Computed values

## magnesium oxide, Cl_O defect, charge +1, atom: O with 6 Mg at 1.94 to 2.13 Å, 4.3 Å from the defect
HSE06 ΔSCF on r2SCAN geometries results
remark: such values missed their lab check
core-level O 1s binding-energy shift (relative to the perfect crystal): 0.53 eV

## F/Si(100)-(2×1) (1 ML, one F per dimer atom), surface Si atom (bonded to 3 Si, and to C of the adsorbate; 1.5 Å below the adsorbate-free surface's top heavy atom) beside reacted AlMe3 (split into C2H6AlF (with F from the slab, on F) and CH3 (on Si)), surface coverage 0.85 nm⁻²
r2SCAN on r2SCAN+rVV10 geometries results
remark: other products may be lower
Bader charge of Si (ground state): 0.84 e
Bader charge of Si (with the core hole, counting its charge): -0.68 e

## O interstitial in amorphous Ga2O3, site optimized at q = 0 to a peroxide unit, with Ga neighbors 1.86 and 2.16 Å from one O and 1.90 and 2.16 Å from the other
HSE06 (relaxed in HSE06) results
remark: a learned potential made the glass; not checked against measurements, and a related check on crystals missed; one site in one model
effective correlation energy U: -1.34 eV

## gaseous YCp, name: (cyclopentadienyl)yttrium
ωB97M-V without VV10//ωB97X-D3(BJ) results
remark: not checked against measurements; a ground state's spin is unsure
mean static electronic polarizability: 26.6 Å³

## amorphous Al2O3 with 7.2 OH per nm², carrying the product of O-H* + Mo(NMe2)4 → O-Mo(NMe2)3* + HNMe2, reaction Mo(NMe2)3* + H2 → MoH(NMe2)2* + HNMe2, 1.11 nm² cell
rev-vdW-DF2//r2SCAN+rVV10 results
remark: not checked against measurements; a structure isn't fully relaxed; one patch of a glass that a learned potential made; the precursor's own reaction is doubtful; the slab has a lower form
reaction energy (from the separated reactants to the separated products): 1.13 eV

## an O vacancy with added N near the interface of amorphous Al2O3 on amorphous InGaZnO4, 1.6 Å into the amorphous InGaZnO4 from interface 2
HISS results
remark: one site in one model; includes a wider rearrangement of the stack; not checked against measurements
binding energy (positive if bound) relative to a free N atom (charge +1 before and after): 2.84 eV

## amorphous HfO2 with 6.7 OH per nm², reaction O-[C3H9Si]* + MoO2Cl2 → O-MoOCl2(O[C3H9Si])* at a full inhibitor layer of (dimethylamino)trimethylsilane (bound by SiMe3(NMe2) + H* → SiC3H9* + C2H7N; 2.5 per nm²), 1.19 nm² cell
r2SCAN+rVV10 results
remark: an unconfirmed saddle; one patch of a glass that a learned potential made
reacting Si-O distance at the transition state (shorter of two): 1.82 Å
reacting Si-O distance at the transition state (longer of two): 2.05 Å
reacting Mo-O distance at the transition state: 2.23 Å

## isolated neutral O–Ge atom pair, ΔE = E_pair − ΣE_atom, lowest electronic state identified
scalar-relativistic CCSD(T) results
remark: not checked against measurements
interaction energy (0.15 Å apart): 8666.2 eV
interaction energy (0.2 Å apart): 4934.6 eV
interaction energy (0.25 Å apart): 3122.7 eV
interaction energy (0.3 Å apart): 2115.2 eV
interaction energy (0.35 Å apart): 1431.9 eV
interaction energy (0.4 Å apart): 988.6 eV